Simulation summary

- La2O (P63mc): MACE-MPA-0 (machine-learned potential) heat of formation -1.83 eV per atom